First-principles data

We ran DFT-r2SCAN on La2ScNi3Ge4 (P-4m2) and found that its ρλ along the worst axis is 73.4 ×10⁻¹⁶ Ω m². We ran DFT-r2SCAN on Al₂Ni₂Ca (P4/nmm) and found that its ρλ along the worst axis is 20.6 ×10⁻¹⁶ Ω m². When Ga₃La₄Ge (Pmm2) is calculated with DFT-r2SCAN, the ρλ along the worst axis is 61.7 ×10⁻¹⁶ Ω m² and the charge-current spin polarization P_j is 31 %. When Sn₃Sb₈ (R3̄m) is calculated with r2SCAN+rVV10, the ρλ along the worst axis is 59.3 ×10⁻¹⁶ Ω m². We ran DFT-r2SCAN on Ti2NbZn (P4/mmm) and found that its ρλ along the worst axis is 50.2 ×10⁻¹⁶ Ω m². When Sc7Ru2Se2 (Imm2) is calculated with DFT-r2SCAN, the ρλ along the worst axis is 44.7 ×10⁻¹⁶ Ω m² and the charge-current spin polarization P_j is -15 %. When CoIr (P2/m) is calculated with DFT-r2SCAN, the ρλ along the worst axis is 23.2 ×10⁻¹⁶ Ω m². We ran DFT-r2SCAN on AlPd₄Mg₅ (P4/mmm) and found that its ρλ along the worst axis is 16.3 ×10⁻¹⁶ Ω m². When Ni12Sn3Ge (P4/mmm) is calculated with DFT-r2SCAN, the ρλ along the worst axis is 62.0 ×10⁻¹⁶ Ω m² and the charge-current spin polarization P_j is 17 %. When Rh₃Dy₂Si₅ (C2/c) is calculated with DFT-r2SCAN, the ρλ along the worst axis is 44.1 ×10⁻¹⁶ Ω m². When Ga₄AuCoSc₂ (Amm2) is calculated with DFT-r2SCAN, the ρλ along the worst axis is 31.1 ×10⁻¹⁶ Ω m². When La3Fe (Cmcm) is calculated with DFT-r2SCAN, the ρλ along the worst axis is 43.1 ×10⁻¹⁶ Ω m². When Pt₂SbS₄ (I4₁/a) is calculated with DFT-r2SCAN, the ρλ along the worst axis is 116 ×10⁻¹⁶ Ω m². We ran DFT-r2SCAN on Sn₂CoY (Cmcm) and found that its ρλ along the worst axis is 33.5 ×10⁻¹⁶ Ω m². We ran DFT-r2SCAN on YRh3SiB (P-6m2) and found that its ρλ along the worst axis is 32.7 ×10⁻¹⁶ Ω m². We ran DFT-r2SCAN on Sn₄Au₃MgLa₂ (P4̄m2) and found that its ρλ along the worst axis is 93.5 ×10⁻¹⁶ Ω m². We ran DFT-r2SCAN on LaCuAu3 (Cmcm) and found that its ρλ along the worst axis is 18.4 ×10⁻¹⁶ Ω m². We ran DFT-r2SCAN on Al₂V₂Ti (P4/mbm) and found that its ρλ along the worst axis is 44.2 ×10⁻¹⁶ Ω m². When Sn₄InPd₃Sr₂ (P4̄m2) is calculated with DFT-r2SCAN, the ρλ along the worst axis is 28.1 ×10⁻¹⁶ Ω m². When Ni₇Co₃ (Amm2) is calculated with DFT-r2SCAN, the ρλ along the worst axis is 8.72 ×10⁻¹⁶ Ω m² and the charge-current spin polarization P_j is 68 %. We ran DFT-r2SCAN on Pd₂SrAs₂ (I4/mmm) and found that its ρλ along the worst axis is 46.3 ×10⁻¹⁶ Ω m². We ran DFT-r2SCAN on InAu₂AgMg₂Y₃ (Amm2) and found that its ρλ along the worst axis is 32.4 ×10⁻¹⁶ Ω m². When SrAl2Ge2 (P-3m1) is calculated with DFT-r2SCAN, the ρλ along the worst axis is 610 ×10⁻¹⁶ Ω m². When AlAu₂Mg (P4/mmm) is calculated with DFT-r2SCAN, the ρλ along the worst axis is 9.79 ×10⁻¹⁶ Ω m².